We ran DD-PBE0 on HSE06 geometries on Ti on Hf's site in HfO2 (Pca21) (charge -2, spin 1, about C1 symmetry, nucleus: Hf with 7 O at 2.04 to 2.23 Å, 3.88 Å from the atom with the most spin) (remark: hardly checked against measurements for such a metal; the electron may be partly the host's own; the isotropic part lacks core polarization) and found that its isotropic component of the ¹⁷⁷Hf hyperfine tensor is 2.16 MHz and its dipolar ¹⁷⁷Hf hyperfine coupling constant T (A∥ = a_iso + 2T) is 0.13 MHz. We ran PBEsol on the band of the Si-O stretch of OH bonded to Si (mixed with the motion of the slab's own bonds; the lower in wavenumber of 2 such; one mode per cell) at the reacting site before the step O-HfCl3* + N2H4 → O-HfCl2(NHNH2)* + HCl (earlier: HfCl4 binds at O-H and loses Cl as HCl) on α-cristobalite SiO2(101) with 4.9 single silanols per nm² (1.6 nm² cell) (remark: not checked against measurements) and found that its surface-normal component of the infrared intensity per cell is 80 km/mol.